Computed values

o-HfO2 (space group Pca21), pair made of Al on the Hf site and Sc on the Hf site by DFT-HSE06 (remark: the host may rearrange around Al_Hf–Sc_Hf(0)) → metastable (-/0) acceptor level above the valence band 1.80 eV, metastable (-/0) acceptor level below the conduction band 4.28 eV
monoclinic ZrO2 (space group P21/c), Cl on O's site next to Ga on Zr's site by DFT-HSE06 → metastable (2+/3+) triple donor level above the valence band 0.51 eV, metastable (2+/3+) triple donor level below the conduction band 4.70 eV, metastable (+/2+) double donor level above the valence band 0.84 eV, metastable (+/2+) double donor level below the conduction band 4.36 eV, metastable (0/+) donor level above the valence band 0.60 eV, metastable (0/+) donor level below the conduction band 4.61 eV
ordered Hf0.5Zr0.5O2 (space group Pc), pair made of Y on the Hf site and a vacancy on the O sublattice, alloy with ordered site occupancy by DFT-r2SCAN → metastable (2-/-) double acceptor level above the valence band 4.51 eV, metastable (3-/2-) triple acceptor level above the valence band 4.43 eV